Compound	Symmetry	System	Method	Remark	Result
Hf₃Co₂Ni₂Si₅	Pmm2, No. 25	-	WC	-	computed band gap 0.00 eV
cesium hexafluorostannate	Fm3̄m, No. 225	-	PBEsol	-	static dielectric constant 7.2
ZnIrF₆	R3̄, No. 148	-	r2SCAN	-	density 6.204 g/cm³; mean distance to the nearest neighbour 1.954 Å; lattice constant a 4.997 Å; lattice constant c 13.80 Å; mean distance from the Zn site to its 6 nearest neighbours 2.020 Å
TiMoMgC	P6₃mc, No. 186	on the lattice of TiMoInC	HSE06	-	computed band gap 0.00 eV
Ta₅W₃	R32, No. 155	+1% uniaxial strain along [0001]	r²SCAN+rVV10	-	computed band gap 0.00 eV
Y₃O₄Br	P4/mmm, No. 123	-	BLYP	without LO-TO splitting	highest zone-center phonon frequency 529 cm⁻¹
VCoGe	Pnma, No. 62	-2.4% biaxial strain in the (001) plane	r2SCAN	doubtful: the average over energy may be far from the value at the Fermi level itself, and can even change the other way	density of states within about 0.4 eV of the Fermi level 0.770 states/eV per atom
NbCrTi₄Si₂C₈	Pm, No. 6	-	r2SCAN	-	density 4.127 g/cm³; mean distance to the nearest neighbour 1.949 Å; lattice constant a 5.768 Å; lattice constant b 3.263 Å; lattice constant c 10.45 Å; β of the conventional cell 90.98 °
Sn4SiGe3	R3m	-0.75% uniaxial strain along [0001]	MACE-MPA-0 (machine-learned potential)	-	energy relative to the unstrained cell 0.331 meV/atom; uniaxial stress, positive in tension -0.498 GPa
RbK3I4	Cmmm	-	PBEsol	-	formation energy -1.62 eV per atom
MnCo₁₅	Pm3̄m, No. 221	-	SevenNet-l3i5 (machine-learned potential)	-	formation energy 0.07 eV per atom
TiNi₆Sb	P4/mmm, No. 123	-	MACE-MPA-0 (machine-learned potential)	-	lowest optical phonon at the zone centre (negative if imaginary) 106.6 cm⁻¹